Calculated properties

We ran HSE06 on an Au atom occupying a Zn lattice site in B4 zinc oxide (charge +2, spin 1/2, about Cs symmetry, nucleus: Zn with 4 O at 1.94 to 2.01 Å, 2.01 Å from the atom with the most spin, mean of 2 alike) (remark: the isotropic part lacks core polarization) and found that its isotropic hyperfine coupling constant of ⁶⁷Zn is -16.1 MHz and its ⁶⁷Zn anisotropic hyperfine constant b (A∥ = a + 2b) is -1.82 MHz.

When Zn in place of one Mo atom 4.0 Å below the stepped Mo(321) surface is calculated with RPBE on rescaled rev-vdW-DF2 geometries (remark: the same calculation in rev-vdW-DF2 missed its lab check on pure metals), the E_f(Zn_Mo) with respect to solid Zn and Mo is 0.57 eV.

We ran harmonic transition-state theory on RPBE//rev-vdW-DF2 on the reaction RuO(cymene)* → Ru(cymene)* + O* on Ru(10-15) (cymene: p-cymene) (remark: a bond is so stretched that an adsorbate may be little more than its pieces; the barrier may be far too high, as the path may not begin at the reactant's lowest pose) and found that its log10 k_fwd (s⁻¹) at 200 °C is 8.0, its log10 k_fwd (s⁻¹) at 300 °C is 9.0 and its log10 k_fwd (s⁻¹) at 400 °C is 9.6.

When an O atom (bonded to 3 In and 1 Ga; 3.85 Å from the defect) at interstitial H (charge -1; as a hydroxyl; nearest metals Zn at 2.5 Å, Zn at 2.5 Å, In at 2.6 Å, In at 2.9 Å and In at 3.0 Å) in amorphous In-Ga-Zn-O (In:Ga:Zn = 4:2:3) is calculated with r2SCAN (remark: not checked against measurements; a learned potential made the glass; it may ionize in a larger cell; metals trap two of the electrons, and in HSE06 such forms are almost never as stable as charge +1; without the cell's charged background, about 0.2 eV higher per unit of positive charge; with the core hole its sign may differ), the initial-state O 1s core-level binding energy shift relative to the O average in the defect-free film is -0.15 eV and the change in the atom's initial-state O 1s binding energy on introducing the defect is 0.03 eV.

When Gd-doped wurtzite Al0.67Sc0.33N with Gd on 8.33% of cation sites (stress-free, one quasi-random Al28Sc16Gd4N48 cell, lowest unconstrained path found for polarization reversal in 48 formula units) is calculated with r2SCAN+rVV10 (remark: not checked against measurements), the transition-state energy for polarization switching, relative to the initial polar state is 62.6 meV per formula unit.

We ran rev-vdW-DF2//r2SCAN+rVV10 on the reaction O-H* + Hf(NMe2)4 → O-Hf(NMe2)3* + HNMe2 (Hf(NMe2)4 = tetrakis(dimethylamido)hafnium) at a full inhibitor layer of methanesulfonic acid (bound by MeSO3H + OH* → CH3SO3* + H2O; 3.4 per nm²) on a-SiO2 slab with 4.1 surface OH per nm² (1.45 nm² cell) (remark: not checked against measurements; from a constrained structure, not a true saddle; one patch of a glass that a learned potential made; the slab has a lower form) and found that its TS energy relative to separated reactants is 1.10 eV and its activation energy from the adsorbed state is 1.83 eV.

When the reaction MoCp2H2 → MoH(C5H5)2* + H* (MoCp2H2 = bis(cyclopentadienyl)dihydridomolybdenum) on hydroxylated monoclinic ZrO2(-111) with 4.5 bridging OH nm⁻² (1.33 nm² cell) is calculated with r2SCAN+rVV10 (remark: this method missed its lab check on barriers), the TS energy relative to separated reactants is 1.37 eV.

We ran HSE06 on an interstitial Ni atom in B1 magnesium oxide (remark: a lower state may be missing; a further charge may be stable; this method missed its lab check) and found that its lowest charge state that is stable is 0.00 e.

We ran CCSD(T)//ωB97X-D3(BJ) on the loss of I⁻ from AsH2I on gas-phase electron attachment to leave neutral AsH2 (remark: not checked against measurements) and found that its thermochemical threshold Eth(0 K) is -0.97 eV.

When the ligand substitution reaction [Ir(NH3)4(H2O)2]³⁺ + NH3 → [Ir(NH3)5(H2O)]³⁺ + H2O in water is calculated with ωB97M-V/SMD//B3LYP-D4 with 12 explicit outer waters plus a DLPNO-CCSD(T) correction found without them (remark: the same calculation in ωB97M-V/SMD missed its lab check; the method's mean absolute error on like measurements is 2.3 log units), the log K for binding at 25 °C is 11.6.

When an O atom (bonded to 1 In and 3 Zn; 3.88 Å from the defect) at an O vacancy holding two H (charge +2; as one H on metal and a hydroxyl; the missing O was bonded to 1 Ga and 2 Zn; nearest metals Ga at 2.1 Å, Zn at 2.2 Å, Zn at 2.5 Å, Zn at 3.3 Å and Ga at 3.9 Å) in a-InGaZnO4 (low density, 5.53 g/cc) is calculated with HSE06 on r2SCAN geometries (remark: such values missed their lab check; a learned potential made the glass), the ¹⁷O NMR quadrupolar coupling parameter C_Q is 1.91 MHz.

When the reaction Zr(NMe2)4 → C8H23N4Zr* + H* (by C-H scission; Zr(NMe2)4 = tetrakis(dimethylamido)zirconium) at a full inhibitor layer of (dimethylamino)trimethylsilane (bound by SiMe3(NMe2) → SiC5H14N* + ½ H2; 2.0 per nm²) on clean (110) facet of W (1.48 nm² cell, gas at 10 Pa) is calculated with transition-state theory on r2SCAN+rVV10 (remark: not checked against measurements; an unconfirmed saddle; the inhibitors move aside, over an unknown barrier; with estimated vibrations), the Arrhenius activation energy at 250 °C, relative to the adsorbed state is 0.63 eV, the log10 of the attempt frequency for reaction from the adsorbed state in s⁻¹ at 250 °C is 8.0, the log10 of the first-order rate constant for reaction of the adsorbed species, in s⁻¹, at 250 °C is 1.9 and the lg of the reactive collision probability at the surface at 250 °C is -11.7.

When an O atom (bonded to C and Si, and to Hf of the surface) of intact adsorbed SiMe3(OMe) on hydroxylated monoclinic HfO2(-111), with 2.3 terminal OH and 2.3 bridging OH per nm² (coverage 0.76 per nm²) is calculated with r2SCAN+rVV10 (remark: at best metastable, as a reacted form is lower), the O–C bond length is 1.45 Å, the O–Si bond length is 1.72 Å, the O–Hf bond length to the surface is 2.32 Å and the height z (z = 0 at the top heavy atom of the adsorbate-free surface) is 0.7 Å.

We ran HSE06 (partly with r2SCAN force constants) + T-matrix and Boltzmann transport on interstitial N in zinc-blende GeSi (F-43m) (ordered model, charge -1, no free-carrier scattering) (remark: the same calculation in r2SCAN missed its lab check on dopants that give free carriers; from a small supercell, whose images affect the defect strongly; the real, disordered material conducts heat much less well) and found that its critical defect concentration for a 10% drop in κL at 300 K is 3.1e+18 per cm³ and its critical defect concentration for a 50% drop in κL at 300 K is 4.8e+19 per cm³.

When a Ga atom (bonded to 4 O at 1.82 to 1.93 Å) in amorphous In-Ga-Zn-O (In:Ga:Zn = 1:4:1) (defect-free, quenched sample 2) is calculated with r2SCAN (remark: such values missed their lab check; a learned potential made the glass; the sign means little, as η is near 1), the ⁷¹Ga quadrupole coupling C_Q (eQV_zz/h) is -22.5 MHz and the η (EFG) is 0.90.

We ran ωB97M-V/C-PCM//B3LYP-D4 on Ge–Si oxidation by H2O2(aq) in SiGe modeled as the GeH(GeH3)2-SiH3 cluster (3 further explicit waters, etchant at 1 mol/L, multistep oxidation) (remark: this method missed its lab check; the change with temperature is unreliable; ωB97M-V's barriers for Ge and SiGe are far above those from measured etch rates) and found that its base-10 logarithm of the per-bond Eyring rate in s⁻¹ at 80 °C and an etchant concentration of 1 mol L⁻¹ is -9.7.

We ran HSE06 on β-yttrium trialuminide (r2SCAN structure) and found that its G/A (ballistic) across (0001) is 0.398 ×10¹⁵ S/m², its G/A (ballistic) across (10-10) is 0.370 ×10¹⁵ S/m², its G/A (ballistic) across (11-20) is 0.376 ×10¹⁵ S/m² and its G/A (ballistic) across (10-11) is 0.378 ×10¹⁵ S/m².

We ran HSE06-D3//r2SCAN+rVV10 on hexafluoroacetylacetone (enol) adsorbed on hydroxylated hexagonal La2O3(0001), with 10.0 OH per nm² (coverage 0.83 per nm², intact) (remark: not checked against measurements; one of several forms of this termination; the surface is metastable, as it has a lower form; a bond of the surface opens) and found that its Ead (negative values indicate attraction to the surface) is -2.04 eV.

When a Zn atom (bonded to 4 O; to 5 O without the defect; 3.86 Å from the defect) at an O vacancy (charge +2; the missing O was bonded to 1 In, 1 Ga and 2 Zn; nearest metals Zn at 1.8 Å, In at 2.3 Å, Zn at 2.5 Å, Zn at 3.0 Å and Ga at 3.1 Å) in amorphous In-Ga-Zn-O (In:Ga:Zn = 1:1:2) is calculated with r2SCAN (remark: not checked against measurements; a learned potential made the glass; includes a lasting rearrangement of the glass; without the cell's charged background, about 0.2 eV higher per unit of positive charge; with the core hole its sign may differ), the initial-state Zn 1s core-level binding energy shift relative to the Zn average in the defect-free film is 0.05 eV and the change in the atom's initial-state Zn 1s binding energy on introducing the defect is 0.25 eV.

When bond scission in adsorbed H2O2 to give 2 OH* on Ni(111) is calculated with harmonic transition-state theory on rev-vdW-DF2 (remark: this method missed its lab check on barriers; the saddle is mainly another motion than the bond's breaking), the log10 k_fwd (s⁻¹) at 200 °C is 12.5, the log10 k_fwd (s⁻¹) at 300 °C is 12.6, the log10 k_fwd (s⁻¹) at 400 °C is 12.7, the log10 of the backward rate constant in site⁻¹ s⁻¹ at 300 °C and unit coverages is -17.6 and the log10 of the reaction probability per incident gas molecule at 300 °C is 0.0.

When the gas-phase dissociative ionization e⁻ + Ru(NH2)3 → Ru(NH2)2 + NH2⁺ + 2 e⁻ is calculated with CCSD(T)//ωB97X-D3(BJ) (remark: not checked against measurements; a ground state's spin is unsure), the thermochemical threshold Eth(0 K) is 14.46 eV.

When an oxidative-addition intermediate for Ni(CO)3(g) + SiH2Cl2(g) → Ni(SiH2Cl)Cl(CO)3(g) (singlet, with both the old and the new bonds, off the path) is calculated with ωB97X-D3(BJ), the Si–Cl separation for the bond that undergoes scission in the reaction is 2.33 Å, the silicon-chlorine bond order from Mayer analysis for the bond that the reaction breaks is 0.62, the d(Ni–Si) for the bond formed by the reaction is 2.31 Å, the Mayer bond order of the Ni–Si bond formed in the reaction is 0.60, the d(Ni–Cl) for the bond formed by the reaction is 2.27 Å and the Mayer bond order of the Ni–Cl bond formed in the reaction is 0.54.

We ran B3LYP-D4/C-PCM on the first transition state in the aqueous cleavage of the Si-As bond of SiH2(OH)-AsH2 (a cluster model of arsenic-doped silicon) by HF (3 further explicit waters, etchant at 1 mol/L, associative path; at this point: Si-F forms and 2 H transfers) and found that its Si–As_LG distance (LG: leaving group) is 2.404 Å, its imag. freq. (abs. value) is 520 cm^-1, its incipient Si–F bond length is 1.920 Å and its ∠(incoming group···central atom–leaving group) is 85 degrees.

When substitutional Li on the Au site at the (111) intrinsic stacking fault in Au (gold) (Fm-3m) is calculated with PBEsol on rescaled r2SCAN geometries (VASP) (remark: not checked against measurements), the E_seg at the site nearest the fault plane, negative for binding is 0.026 eV and the minimum segregation energy among sites near the fault, negative if attractive is 0.006 eV.